Simulation summary

When La3PtGe3 in Imm2 is calculated with r²SCAN, the shear modulus is 31 GPa and the Young's modulus is 81 GPa.

We ran r2SCAN+rVV10 on AgCdGaS$_{3}$ in Cm and found that its shear modulus is 16 GPa and its Young's modulus is 45 GPa.

We ran r²SCAN on Ca$_{3}$Au$_{2}$Cd$_{3}$ in P$\bar{6}$2m and found that its shear modulus is 16 GPa and its Young's modulus is 43 GPa.

We ran r²SCAN on MgTaPt6 in P4/mmm and found that its shear modulus is 104 GPa and its Young's modulus is 272 GPa.